Calculated properties

amorphous InGaZnO4 cooled from the melt at 3 K/ps, Zn atom (bonded to 4 O; 2.72 Å from the defect) at interstitial H (charge -1; as H on metal; nearest metals Zn at 1.6 Å, Zn at 1.9 Å, In at 2.5 Å, Zn at 2.7 Å and In at 2.8 Å) by HSE06 on r²SCAN geometries (remark: such values missed their lab check; a learned potential made the glass; usually not the lowest form at this charge; includes a lasting rearrangement of the glass) -> C_Q(⁶⁷Zn) 11.9 MHz
non-crystalline In–Ga–Zn oxide with [In]:[Ga]:[Zn] = 1:1:2, Zn atom (bonded to 4 O; to 5 O without the defect; 3.99 Å from the defect) at an O vacancy holding one H (charge -1; as H on metal; the missing O was bonded to 2 In and 2 Zn; nearest metals Zn at 1.6 Å, In at 1.9 Å, Zn at 2.3 Å, In at 2.8 Å and Zn at 3.5 Å) by HSE06 on r²SCAN geometries (remark: such values missed their lab check; a learned potential made the glass; metals trap two of the electrons, and in HSE06 such forms are almost never as stable as charge +1; the sign means little, as η is near 1) -> C_Q(⁶⁷Zn) 11.3 MHz
a-In-Zn-O (cation ratio In:Zn = 1:5), Zn atom (bonded to 4 O at 1.92 to 2.23 Å), sample 2, generated by quenching, no defect introduced by HSE06 on r²SCAN geometries (remark: such values missed their lab check; a learned potential made the glass) -> C_Q(⁶⁷Zn) 23.0 MHz
non-crystalline In–Ga–Zn oxide with [In]:[Ga]:[Zn] = 2:1:1, Zn atom (bonded to 4 O at 1.89 to 2.04 Å) (the lower in coupling of 2 such), sample 7, generated by quenching, no defect introduced by LAK on r²SCAN geometries (remark: such values missed their lab check; a learned potential made the glass) -> C_Q(⁶⁷Zn) -23.8 MHz
non-crystalline In–Ga–Zn oxide with [In]:[Ga]:[Zn] = 1:3:6, Zn atom (bonded to 4 O; 3.58 Å from the defect) at interstitial H (charge -1; as H on metal; nearest metals Zn at 1.7 Å, In at 1.8 Å, In at 2.7 Å, Zn at 3.3 Å and In at 3.4 Å) by r2SCAN meta-GGA (remark: such values missed their lab check; a learned potential made the glass; usually not the lowest form at this charge) -> C_Q(⁶⁷Zn) -26.0 MHz, quadrupolar asymmetry 0.32
amorphous In-Ga-Zn oxide (In:Ga:Zn = 4:2:3), Zn atom (bonded to 5 O at 2.03 to 2.13 Å), defect-free, quenched sample 2 by LAK on r²SCAN geometries (remark: such values missed their lab check; a learned potential made the glass) -> C_Q(⁶⁷Zn) 6.4 MHz
a-In-Zn-O (cation ratio In:Zn = 1:3), Zn atom (neighbours O at 1.93, 2.04, 2.12 and 2.15 Å; H at 1.77 Å; nearest metal Zn at 2.66 Å; 1.77 Å from the defect) at interstitial H (charge -1; as H on metal; nearest metals Zn at 1.8 Å, Zn at 1.9 Å, In at 2.1 Å, Zn at 2.9 Å and Zn at 3.0 Å) by r2SCAN meta-GGA (remark: such values missed their lab check; a learned potential made the glass; usually not the lowest form at this charge; the sign means little, as η is near 1) -> C_Q(⁶⁷Zn) 7.3 MHz, quadrupolar asymmetry 0.97
non-crystalline In–Ga–Zn oxide with [In]:[Ga]:[Zn] = 1:1:4, Zn atom (bonded to 4 O at 1.93 to 2.01 Å) (the lower in coupling of 2 such), sample 1, generated by quenching, no defect introduced by r2SCAN meta-GGA (remark: such values missed their lab check; a learned potential made the glass) -> C_Q(⁶⁷Zn) -19.0 MHz, quadrupolar asymmetry 0.62